First-principles data

When a Ga atom (bonded to 4 O; 2.89 Å from the defect) at interstitial H (charge -1; as H on metal; nearest metals Ga at 1.7 Å, Ga at 2.0 Å, Zn at 2.9 Å, Ga at 2.9 Å and Ga at 3.4 Å) in a-InGaZnO4 at a low density of 5.53 g/cm³ is calculated with LAK on r2SCAN geometries (remark: such values missed their lab check; a learned potential made the glass; usually not the lowest form at this charge; includes a lasting rearrangement of the glass), the C_Q (e²qQ/h) of ⁷¹Ga is -9.3 MHz.

We ran HSE06 on r2SCAN geometries on a Ga atom (bonded to 4 O; 3.67 Å from the defect) at interstitial H (charge -1; as a hydroxyl; nearest metals Ga at 2.4 Å, Zn at 2.5 Å, In at 3.1 Å, Ga at 3.4 Å and Zn at 3.7 Å) in amorphous 1:3:2 indium-gallium-zinc oxide (remark: such values missed their lab check; a learned potential made the glass; it may ionize in a larger cell; metals trap two of the electrons, and in HSE06 such forms are almost never as stable as charge +1) and found that its C_Q (e²qQ/h) of ⁷¹Ga is -10.8 MHz.

When a Ga atom (bonded to 5 O at 1.82 to 2.10 Å) in amorphous form of Ga2O3 (defect-free, quenched sample 2) is calculated with r2SCAN with semicore states (remark: such values missed their lab check; a learned potential made the glass), the C_Q (e²qQ/h) of ⁷¹Ga is 15.1 MHz.

When a Ga atom (bonded to 5 O; 3.46 Å from the defect) at interstitial H (charge -1; as a hydroxyl; nearest metals Ga at 2.3 Å, Zn at 2.8 Å, Ga at 3.0 Å, Ga at 3.1 Å and Ga at 3.1 Å) in amorphous Ga-Zn oxide (Ga:Zn = 5:1) is calculated with HSE06 on r2SCAN geometries (remark: such values missed their lab check; a learned potential made the glass; metals trap two of the electrons, and in HSE06 such forms are almost never as stable as charge +1), the C_Q (e²qQ/h) of ⁷¹Ga is 13.4 MHz.

When a Ga atom (bonded to 4 O; 3.57 Å from the defect) at an O vacancy (charge 0; the missing O was bonded to 2 In and 1 Ga; nearest metals In at 1.6 Å, In at 1.8 Å, Ga at 2.2 Å, Ga at 3.6 Å and Ga at 3.7 Å) in amorphous In-Ga oxide (In:Ga = 1:1) is calculated with LAK on r2SCAN geometries (remark: such values missed their lab check; a learned potential made the glass), the C_Q (e²qQ/h) of ⁷¹Ga is 8.0 MHz.

We ran LAK on r2SCAN geometries on a Ga atom (bonded to 5 O; to 4 O without the defect; 2.97 Å from the defect) at an O vacancy holding two H (charge 0; as two H on metals; the missing O was bonded to 2 Ga and 1 Zn; nearest metals Zn at 1.9 Å, Ga at 1.9 Å, Ga at 2.1 Å, Ga at 3.0 Å and Ga at 3.1 Å) in amorphous In-Ga-Zn oxide (In:Ga:Zn = 1:1:4) (remark: such values missed their lab check; a learned potential made the glass; includes a lasting rearrangement of the glass; the sign means little, as η is near 1) and found that its C_Q (e²qQ/h) of ⁷¹Ga is 10.0 MHz.